LaOsTcO6 (space group #149) was studied in r²SCAN+rVV10, where its density ρ equals 7.12 g/cc, its ΔE vs. competing phases equals 36 meV atom⁻¹ and its energy of cohesion equals 6.17 eV/atom.

Within optB86b-vdW, CuSnF8 (space group #65) is found to have a density ρ of 3.83 g/cc and a DOS at EF of 0.821 per eV per atom.